According to PET-OMat-S (machine-learned potential), tetragonal Sr2NiVO6 [P4/mmm] (remark: without LO-TO splitting) has a highest optical phonon frequency at Γ of 669 cm^-1.

According to PBEsol, Ni2SnBi [P-6m2] (remark: without LO-TO splitting) has a highest optical phonon frequency at Γ of 249 cm^-1.